DFT results

amorphous InGaZnO4, Zn atom (bonded to 4 O and 1 H; to 5 O without the defect; 1.94 Å from the defect) at an O vacancy holding one H (charge +1; as H on metal; the missing O was bonded to 1 In, 1 Ga and 2 Zn; nearest metals Ga at 1.9 Å, Zn at 2.3 Å, Zn at 2.4 Å, In at 2.5 Å and Zn at 3.2 Å) by r²SCAN (remark: such values missed their lab check; a learned potential made the glass) => C_Q (e²qQ/h) of ⁶⁷Zn -22.2 MHz, η (EFG) 0.75